DFT results

crystal	system	functional	remark	log10 of the net rate per site in s⁻¹ at 150 °C, ignoring competing reactions	log10 of the net rate per site in s⁻¹ at 250 °C, ignoring competing reactions	log10 of the net rate per site in s⁻¹ at 350 °C, ignoring competing reactions	log10 of the net rate per site in s⁻¹ at 450 °C, ignoring competing reactions
amorphous HfO2 with 6.7 OH per nm², carrying the product of O-H* + Mo(NMe2)4 → O-Mo(NMe2)3* + HNMe2	reaction Mo(NMe2)3* + H2 → MoH(NMe2)2* + HNMe2, 1.19 nm² cell, gas at 10 Pa	transition-state theory on rev-vdW-DF2//r²SCAN+rVV10	not checked against measurements; one patch of a glass that a learned potential made; the precursor's own reaction is doubtful	-5.6	-4.0	-2.9	-2.2